When WF6 on the bare ruthenium (10-10) surface (non-dissociative adsorption, θ = 1.09 nm⁻²) is calculated with r2SCAN+rVV10, the shortest bond from adsorbate W to surface Ru is 2.70 Å, the shortest bond from adsorbate F to surface Ru is 2.07 Å and the largest change in W-F bond length on adsorption is 0.257 Å.